Calculated properties

1. GeBiSbSe₄ (R3m): DFT-LDA formation energy from the elements -0.30 eV per atom
2. ordered Hf₀.₂₅Zr₀.₇₅S₂ (I4̄2m): DFT (PBE) formation energy from the elements -1.45 eV per atom
3. LuScN₂ (P4/mmm): rev-vdW-DF2 formation energy from the elements -2.12 eV per atom
4. inverse perovskite Ca₃SnO: DFT-LDA formation energy from the elements -1.80 eV per atom
5. W₂VSi₃ (Cm): DFT (r2SCAN) formation energy from the elements -0.22 eV per atom
6. ordered GaTe₀.₅Se₀.₅ (P6̄m2): PBEsol+D3(BJ) (remark: doubtful: it includes the strain energy of another functional's geometry) formation energy from the elements -0.36 eV per atom
7. CdZnSSe (P3m1): revPBE (remark: doubtful: it includes the strain energy of another functional's geometry) formation energy from the elements -0.64 eV per atom
8. IrPd₃GeSi₃ (Pm): optB88-vdW formation energy from the elements -0.44 eV per atom